Formula  Symmetry  System  Functional  Remark  Surface energy [J/m²]
bismuth gallium oxide (Bi3GaO6)  P21/c  (001)-oriented surface, 12.2 Å thin film  DFT (PBEsol)  doubtful: the cells may differ in a second way, such as a distortion that only some of them made, so their differences needn't come from the stated change  0.68
SrPdGa2  R-3m  (11-20) surface, 8.6 Å film  DFT-LDA  doubtful: it includes the strain energy of another functional's geometry  1.12